Computed values

Crystal  System  Functional  Total spin population on the C atoms [electrons]  Total spin population on the Cu atoms [electrons]  Total spin population on the Si atoms [electrons]
zinc blende silicon carbide  Cu-for-Si substitution (Cu_Si), 3C phase, defect charge +1, total spin 1, near-C3v symmetry  r2SCAN on HSE06 geometries  1.47  0.43  0.09